With r²SCAN+rVV10, we obtain for Na5Sn2Bi (P4/mmm) a reflectance contrast between polarisations at 1550 nm of 48 points.